PET-OMat-S (machine-learned potential) gives CuNiTe [F-43m] (-3% (001) biaxial strain) an energy relative to the unstrained cell of 6.051 meV/atom and a mean in-plane stress, positive in tension of -1.916 GPa.

GGA-PBEsol predicts that F2OSeY2 [P4mm] has a highest zone-centre vibration of the computed cell of 541.5 cm⁻¹.

EAM (force field) predicts that AlW2 [P-3m1] (remark: without LO-TO splitting) has a top optical phonon of 298 cm⁻¹.

PET-OMAD-S (machine-learned potential) predicts that In2Al4P5Sb [P3m1] has a bulk modulus of 70 GPa.

HSE06 hybrid DFT gives Au3In3Pd2 [P-62m] a lowest optical phonon at the zone centre (negative if imaginary) of 31.52 cm⁻¹.

HSE06 hybrid DFT predicts that AgRhRuZr [F-43m] (in the MgZrRuRh lattice) has a density of states within about 0.2 eV of the Fermi level of 0.806 states/eV per atom and a mean Fermi velocity of 3.902 10⁵ m/s.

GGA-PBEsol predicts that AgPtTi2 [P4/mmm] (remark: without LO-TO splitting) has a top optical phonon of 282 cm⁻¹.

r²SCAN0 predicts that BeCd2STe2 [P6_3mc] has a calculated band gap of 2.09 eV.

rVV10 predicts that Hf3S4Se2 [P31m] has a bulk modulus of 38 GPa.

vdW-DF2 gives Be3HgS3Se [R3m] (under uniaxial strain of +2% in the [11-20] direction, other dimensions fixed) an energy relative to the unstrained cell of 2.240 meV/atom and a uniaxial stress, positive in tension of 1.950 GPa.

DFT-LDA gives HfSn2 [Cmcm] a density of states within about 0.2 eV of the Fermi level of 0.361 states/eV per atom.

GGA-PBEsol predicts that CGeTa3 [Cmcm] has an elastic Debye temperature of 393.7 K.

r2SCAN meta-GGA predicts that PbSiSn [P3m1] has a density of 6.189 g/cm³, a mean distance to the nearest neighbour of 2.630 Å, a lattice constant a of 4.451 Å, a lattice constant c of 11.07 Å and a mean distance from the Pb site to its 4 nearest neighbours of 2.813 Å.

r2SCAN meta-GGA predicts that Ba2CuGa2Zn [P-6m2] has a resistivity at 300 K of 65.6 μΩ cm.

GGA-PBEsol predicts that As3In5N2 [R3m] (at p = 3 GPa) has a lowest optical phonon at the zone centre (negative if imaginary) of 24.60 cm⁻¹.

SCAN+rVV10 predicts that FrFeF6 [R-3] has a net moment of 0.38 μB per atom.